DFT results

Within hybrid DFT (HSE06), PbFrF3 [#161] is found to have a computed widest gap near the Fermi level of 4.358 eV and a computed gap between filled and empty levels of 4.358 eV. A (010)-oriented surface of ZnHgCdSe3 [#8] (6.3 Å thick layer) was studied in hybrid DFT (HSE06), where its computed band gap equals 2.11 eV. Within DFT (PBEsol), Mo substituting for Cr in BaCrO4 [I41/a] (1 in 10) is found to have a computed widest gap near the Fermi level of 2.636 eV and a computed gap between filled and empty levels of 2.636 eV. Measurements on undoped BaCrO4 (Pnma) find a band gap of 2.6 eV. The (001) surface of Hf2ZnC [Cmcm] (8.9 Å film) was studied in vdW-DF3-opt1 (remark: doubtful: it includes the strain energy of another functional's geometry), where its surface energy equals 1.98 J/m2. Sn2HfS4Se2 [#12] was studied in HSE12s, where its computed band gap equals 1.26 eV. Within r2SCAN+SOC, Sn4S7Te [#6] is found to have a density of states within about 0.4 eV of the Fermi level of 0.085 states/eV per atom. Zn incorporated on the Nb sublattice in L12 Ru3Nb [#221] (1/8 substitution) was studied in DFT (r2SCAN), where its substitution energy equals 1.88 eV. Within MACE-MPA-0 (machine-learned potential), Cd2Hg4Zn6Te5Se7 [C2] is found to have a volume of 29.4 Å³/atom.